Calculated properties

GaAl3N4 (Pm), (010) surface by r2SCAN meta-GGA → surface energy γ 2.37 J/m^2